Calculated properties

In-Ga-O in the amorphous phase (In:Ga at. ratio 3:1), In atom (bonded to 5 O; 3.86 Å from the defect) at an O vacancy (charge 0; the missing O was bonded to 4 In; nearest metals In at 1.5 Å, In at 2.2 Å, In at 2.2 Å, In at 2.5 Å and In at 3.7 Å); DFT (r2SCAN) (remark: such values missed their lab check, which had only other elements; a learned potential made the glass); ¹¹⁵In NMR quadrupolar coupling parameter C_Q 205 MHz; asymmetry parameter of the nuclear quadrupole interaction 0.67
In-Ga-O in the amorphous phase (In:Ga at. ratio 2:1), In atom (bonded to 6 O; 3.90 Å from the defect) at an O vacancy (charge 0; the missing O was bonded to 1 In and 2 Ga; nearest metals Ga at 1.5 Å, In at 2.1 Å, Ga at 2.1 Å, In at 3.0 Å and In at 3.5 Å); DFT (r2SCAN) (remark: such values missed their lab check, which had only other elements; a learned potential made the glass); ¹¹⁵In NMR quadrupolar coupling parameter C_Q -121 MHz; asymmetry parameter of the nuclear quadrupole interaction 0.30
amorphous In-Zn oxide (In:Zn = 2:1), In atom (bonded to 6 O; 2.61 Å from the defect) at interstitial H (charge +1; as a hydroxyl; nearest metals Zn at 2.4 Å, Zn at 2.5 Å, In at 2.6 Å, Zn at 2.6 Å and Zn at 3.0 Å); LAK on r2SCAN geometries (remark: such values missed their lab check, which had only other elements; a learned potential made the glass; the sign means little, as η is near 1); ¹¹⁵In NMR quadrupolar coupling parameter C_Q 126 MHz
In-Zn-O in the amorphous phase (In:Zn at. ratio 5:1), In atom (with a share of the trapped electrons; neighbours O at 2.06, 2.11, 2.20 and 2.21 Å; nearest metal Zn at 3.06 Å; 2.06 Å from the defect) at an O vacancy (charge 0; the missing O was bonded to 3 In and 1 Zn; nearest metals In at 2.1 Å, Zn at 2.1 Å, In at 2.1 Å, In at 2.4 Å and In at 3.8 Å); HSE06 on r2SCAN geometries (remark: such values missed their lab check, which had only other elements; a learned potential made the glass; it may ionize in a larger cell); ¹¹⁵In NMR quadrupolar coupling parameter C_Q 163 MHz; asymmetry parameter of the nuclear quadrupole interaction 0.80